Calculated properties

Crystal; System; Method; Remark; Average length of the stretching bonds [Å]
α-cristobalite SiO2(101) with 4.9 single silanols per nm²; band of the antisymmetric C-H stretch of CH3 bonded to Ga (4 modes per cell) at the reacting site after the step O-SiMe3* + GaMe3 → O-GaMe2* + SiMe4 (earlier: SiMe3(NMe2) binds at O-H and loses NMe2 as HNMe2), 1.6 nm² cell; rev-vdW-DF2; the product may have lower forms; 1.100